Computed values

| formula | functional | remark | result |
|---|---|---|---|
| Zn diffusion along the Σ11 (113)[1-10] symmetric tilt grain boundary in fcc Ir | GGA-PBEsol | the same calculation in r2SCAN missed its lab check | energy of the substitutional Zn above the most stable state of Zn there 0.00 eV; energy of the pair of substitutional Zn and a vacancy on Ir sites above the most stable state of Zn there 1.46 eV |
| Zn transport along the (10-13)/[1-210] symmetric tilt grain boundary in hexagonal close-packed Ru | r²SCAN | this method missed its lab check | energy of the substitutional Zn above the most stable state of Zn there 0.00 eV; energy of the pair of substitutional Zn and a vacancy on Ru sites above the most stable state of Zn there 1.79 eV |